First-principles data

According to harmonic transition-state theory on r²SCAN+rVV10//rev-vdW-DF2, the reaction Mo(PhEt)2* → Mo(PhEt)* + PhEt* on Mo(110) precovered with 4.6 H per nm² (1.75 nm² cell, PhEt: ethylbenzene) (remark: the same calculation in rev-vdW-DF2 missed its lab check on clean surfaces' barriers; the path may rise further; only an estimate, as no saddle converged; may be too fast, as any rise to the separated fragments isn't counted) has a log10 of the forward rate coefficient in s⁻¹ at 200 °C of 1.4, a log10 of the forward rate coefficient in s⁻¹ at 300 °C of 3.2 and a log10 of the forward rate coefficient in s⁻¹ at 400 °C of 4.5.
At the PBEsol on rescaled r²SCAN geometries level, cleavage fracture on a (111) plane decorated with Ge_Si substitutional defects in cubic Si (silicon) [Fd3̄m, no. 227] (1.95 Ge atoms/nm² (1 per 4 primitive surface cells), charge-neutral supercell, cleaved between atomic layers 2.36 Å apart) (remark: not checked against measurements) shows a rigid ΔW_sep per Ge atom (doped minus pure crystal) of -0.18 eV, a rigid-block cohesive strength estimated at the separation of maximum traction in r2SCAN of 21.0 GPa and a relative change in maximum cleavage stress with respect to the pristine crystal, estimated at the separation where the r²SCAN traction peaks of -1.9 %.
At the PBE0-D3(BJ) level, the gas-phase reaction Sc(OiPr)3 + H2O → Sc(OH)(OiPr)2 + iPrOH shows an imaginary frequency of the transition state (absolute value) of 917 cm⁻¹, a TS O-H bond distance (cleaving bond) of 1.201 Å, a TS Sc-O bond distance (cleaving bond) of 2.078 Å, an interatomic distance between oxygen and hydrogen in the transition state, for the bond that forms of 1.230 Å and an interatomic distance between scandium and oxygen in the transition state, for the bond that forms of 2.119 Å.
According to r²SCAN+rVV10//rev-vdW-DF2, the dissociation of adsorbed AlH₃Cl into adsorbed AlH₃ and Cl on W(110) (remark: this method puts whole depositions too far uphill) has a reaction energy with each species adsorbed separately of -0.03 eV.